Simulation summary

We ran DFT-PBEsol on AlBN2 (space group P3m1) (+0.75% biaxial strain in the (0001) plane) and found that its strain component in the direction normal to (0001) is -0.272 %.